DFT results

CsKPdBr4 (space group Pmmm) / HSE06 / theoretical band gap: 2.72 eV